Simulation summary

ordered Mg3Ta0.5Nb0.5N3 [Amm2] was studied in PET-OMat-S (machine-learned potential), where its bulk modulus equals 104 GPa. Zn6S5Te [P3m1] was studied in PET-OMat-S (machine-learned potential), where its bulk modulus equals 59 GPa. B3P2Bi [P3m1] was studied in PET-OMAD-S (machine-learned potential), where its bulk modulus equals 129 GPa. Cd3TiRh4 [P4/mmm] was studied in DFT (PBEsol), where its bulk modulus equals 177 GPa. Within PET-OMat-S (machine-learned potential), ordered Ga0.4Al0.2In0.4As [R3m] is found to have a bulk modulus of 55 GPa. ordered InP0.25As0.25Sb0.5 [I-42m] was studied in DFT (PBEsol), where its bulk modulus equals 50 GPa. ordered Li0.5Na0.5GaS2 [I-4] was studied in PBE0, where its bulk modulus equals 44 GPa. SrMgIn2Zn2 [P-3m1] was studied in DFT (PBEsol), where its bulk modulus equals 47 GPa. Within HISS, AuAg2Zn [P4/mmm] is found to have a bulk modulus of 107 GPa. Sr2PtP [Amm2] was studied in hybrid DFT (HSE06), where its bulk modulus equals 52 GPa. Na3AuI2 [I4/mmm] was studied in PET-MAD-S 1.6 (machine-learned potential), where its bulk modulus equals 18 GPa. Within PET-OMAD-S (machine-learned potential), SrLaPt2P2 [P-3m1] is found to have a bulk modulus of 97 GPa. Cs3KRb2Au3I3 [Cm] was studied in DFT (PBEsol), where its bulk modulus equals 10 GPa. Sr2InBiO6 [C2/m] was studied in DFT (PBEsol), where its bulk modulus equals 128 GPa. Within PET-MAD-S 1.6 (machine-learned potential), Fr2CaTe2 [Ibam] is found to have a bulk modulus of 13 GPa. Within HSEsol, FrCs3Cl4 [Cmmm] is found to have a bulk modulus of 15 GPa. Within EAM (force field), FeAu3 [I4/mmm] is found to have a bulk modulus of 181 GPa. Within PET-OMat-S (machine-learned potential), Rh4NiRuAl6 [I4/mmm] is found to have a bulk modulus of 186 GPa. Within DFT (PBEsol), Au2ZnSiS2Te2 [C2] is found to have a bulk modulus of 44 GPa. Within DFT (PBEsol), Al2STeSe [Cc] is found to have a bulk modulus of 28 GPa. Within hybrid DFT (HSE06), Na2ScBiS4 [P2/m] is found to have a bulk modulus of 49 GPa. Ni6SiSb [P4/mmm] was studied in DFT (PBEsol), where its bulk modulus equals 213 GPa. Within SevenNet-0 (machine-learned potential), ordered AgTa0.5Nb2.5O8 [P1] is found to have a bulk modulus of 102 GPa. Within EAM (force field), Ta4Co3 [P6/mmm] is found to have a bulk modulus of 154 GPa.